crystal, symmetry, system, functional, remark, ΔEf [eV]
Ca3STe2, "P63/mmc, no. 194", "neutral vacancy on the S sublattice (V(S)), relative to the pure elements, supercell of 36 atoms", SCAN+rVV10, doubtful: it includes the strain energy of another functional's geometry, 5.41